Computed values

Within RPBE//rev-vdW-DF2, the decomposition of surface-bound CHCHCHCHC to surface-bound CCHCHCHC and hydrogen adatom on Ru(10-15) is found to have an activation energy from the adsorbed reactant of 0.07 eV.